Simulation summary

transition-state theory on RPBE with PBEsol's prefactor run on single Co atom adsorbed at a close-packed step of Pd(100) (remark: the same calculation in r2SCAN+rVV10 missed its lab check on barriers; the slab's magnetism may be an artefact) finished: per-path rate constant for adatom hopping on the terrace at 25 °C = 0.0016 s⁻¹, per-path rate constant for adatom hopping on the terrace at 100 °C = 2.0 s⁻¹, per-path rate constant for adatom hopping on the terrace at 250 °C = 6700 s⁻¹, per-path rate constant for adatom hopping on the terrace at 400 °C = 610000 s⁻¹
transition-state theory on r2SCAN+rVV10 run on individual Sn adatom at the Au(111) B-step with triangular microfacets (remark: this method missed its lab check on barriers) finished: per-path rate constant for adatom hopping on the terrace at 25 °C = 6.1e+10 s⁻¹
transition-state theory on r2SCAN+rVV10 with PBEsol's prefactor run on isolated In adatom on Ru(0001) at an A step (square microfacet) (remark: this method missed its lab check on barriers; the slab's magnetism may be an artefact) finished: per-path rate constant for adatom hopping on the terrace at 25 °C = 3.5e+10 s⁻¹
transition-state theory on PBEsol with r2SCAN+rVV10's prefactor run on single Pt atom adsorbed at a close-packed step of Al(100) (remark: the same calculation in r2SCAN+rVV10 missed its lab check on barriers; the prefactor is assumed, and may be tenfold off; only a scale, as the barrier is under 3 kT) finished: per-path rate constant for adatom hopping on the terrace at 25 °C = 8.4e+11 s⁻¹, per-path rate constant for adatom hopping on the terrace at 100 °C = 1.1e+12 s⁻¹, per-path rate constant for adatom hopping on the terrace at 250 °C = 1.5e+12 s⁻¹, per-path rate constant for adatom hopping on the terrace at 400 °C = 1.8e+12 s⁻¹
transition-state theory on PBEsol with r2SCAN+rVV10's prefactor run on a single Bi adatom at an A step (with a square microfacet) of Os(0001) (remark: the same calculation in r2SCAN+rVV10 missed its lab check on barriers; only a scale, as the barrier is under 3 kT) finished: per-path rate constant for adatom hopping on the terrace at 400 °C = 7.7e+10 s⁻¹
transition-state theory on PBEsol run on a single Ag adatom at an A step (with a square microfacet) of Zr(0001) (remark: the same calculation in r2SCAN+rVV10 missed its lab check on barriers) finished: per-path rate constant for adatom hopping on the terrace at 25 °C = 4.6e+10 s⁻¹
transition-state theory on RPBE run on a single Rh adatom at a close-packed step of Ni(100) (remark: the same calculation in r2SCAN+rVV10 missed its lab check on barriers) finished: per-path rate constant for adatom hopping on the terrace at 25 °C = 0.012 s⁻¹, per-path rate constant for adatom hopping on the terrace at 100 °C = 9.4 s⁻¹, per-path rate constant for adatom hopping on the terrace at 250 °C = 19000 s⁻¹, per-path rate constant for adatom hopping on the terrace at 400 °C = 1.2e+06 s⁻¹
transition-state theory on r2SCAN+rVV10 run on individual Mn adatom at the Re(0001) B-step with triangular microfacets (remark: this method missed its lab check on barriers) finished: per-path rate constant for adatom hopping on the terrace at 25 °C = 2.5e+10 s⁻¹, per-path rate constant for adatom hopping on the terrace at 100 °C = 5.8e+10 s⁻¹
transition-state theory on PBEsol run on a single Nb adatom at a B step (with a triangular microfacet) of Zn(0001) (remark: the same calculation in r2SCAN+rVV10 missed its lab check on barriers; the prefactor is assumed, and may be tenfold off) finished: per-path rate constant for adatom hopping on the terrace at 25 °C = 0.00040 s⁻¹, per-path rate constant for adatom hopping on the terrace at 100 °C = 0.90 s⁻¹, per-path rate constant for adatom hopping on the terrace at 250 °C = 6400 s⁻¹, per-path rate constant for adatom hopping on the terrace at 400 °C = 940000 s⁻¹
transition-state theory on PBEsol with r2SCAN+rVV10's prefactor run on single Ta atom adsorbed at a close-packed step of Ir(100) (remark: the same calculation in r2SCAN+rVV10 missed its lab check on barriers) finished: per-path rate constant for adatom hopping on the terrace at 25 °C = 2.7e-14 s⁻¹, per-path rate constant for adatom hopping on the terrace at 100 °C = 4.4e-09 s⁻¹, per-path rate constant for adatom hopping on the terrace at 250 °C = 0.0038 s⁻¹, per-path rate constant for adatom hopping on the terrace at 400 °C = 7.5 s⁻¹
transition-state theory on RPBE with PBEsol's prefactor run on a single Nb adatom at a close-packed step of V(110) (remark: the same calculation in r2SCAN+rVV10 missed its lab check on barriers) finished: per-path rate constant for adatom hopping on the terrace at 25 °C = 6.5e+09 s⁻¹, per-path rate constant for adatom hopping on the terrace at 100 °C = 2e+10 s⁻¹, per-path rate constant for adatom hopping on the terrace at 250 °C = 7.5e+10 s⁻¹
transition-state theory on r2SCAN+rVV10 with PBEsol's prefactor run on single Ni atom adsorbed at a close-packed step of Nb(110) (remark: this method missed its lab check on barriers; the slab's magnetism may be an artefact) finished: per-path rate constant for adatom hopping on the terrace at 25 °C = 240000 s⁻¹, per-path rate constant for adatom hopping on the terrace at 100 °C = 5.7e+06 s⁻¹, per-path rate constant for adatom hopping on the terrace at 250 °C = 2.1e+08 s⁻¹, per-path rate constant for adatom hopping on the terrace at 400 °C = 1.6e+09 s⁻¹
transition-state theory on RPBE with PBEsol's prefactor run on a single Mn adatom at a B step (with a triangular microfacet) of Hf(0001) (remark: the same calculation in r2SCAN+rVV10 missed its lab check on barriers; functionals disagree on its spin; only a scale, as the barrier is under 3 kT) finished: per-path rate constant for adatom hopping on the terrace at 100 °C = 9.8e+10 s⁻¹, per-path rate constant for adatom hopping on the terrace at 250 °C = 2.2e+11 s⁻¹, per-path rate constant for adatom hopping on the terrace at 400 °C = 3.5e+11 s⁻¹
transition-state theory on PBEsol with r2SCAN+rVV10's prefactor run on a single Ni adatom at a B step (with a triangular microfacet) of Cu(111) (remark: the same calculation in r2SCAN+rVV10 missed its lab check on barriers; only a scale, as the barrier is under 3 kT) finished: per-path rate constant for adatom hopping on the terrace at 25 °C = 3e+11 s⁻¹, per-path rate constant for adatom hopping on the terrace at 100 °C = 4.4e+11 s⁻¹, per-path rate constant for adatom hopping on the terrace at 250 °C = 7e+11 s⁻¹, per-path rate constant for adatom hopping on the terrace at 400 °C = 9e+11 s⁻¹
transition-state theory on RPBE with r2SCAN+rVV10's prefactor run on single Co atom adsorbed at a close-packed step of Pt(100) (remark: the same calculation in r2SCAN+rVV10 missed its lab check on barriers) finished: per-path rate constant for adatom hopping on the terrace at 25 °C = 0.00030 s⁻¹, per-path rate constant for adatom hopping on the terrace at 100 °C = 0.55 s⁻¹, per-path rate constant for adatom hopping on the terrace at 250 °C = 2800 s⁻¹, per-path rate constant for adatom hopping on the terrace at 400 °C = 320000 s⁻¹
transition-state theory on RPBE with PBEsol's prefactor run on individual Zr adatom at the Ti(0001) B-step with triangular microfacets (remark: the same calculation in r2SCAN+rVV10 missed its lab check on barriers; only a scale, as the barrier is under 3 kT) finished: per-path rate constant for adatom hopping on the terrace at 25 °C = 6.6e+11 s⁻¹, per-path rate constant for adatom hopping on the terrace at 100 °C = 7.3e+11 s⁻¹, per-path rate constant for adatom hopping on the terrace at 250 °C = 8.1e+11 s⁻¹, per-path rate constant for adatom hopping on the terrace at 400 °C = 8.6e+11 s⁻¹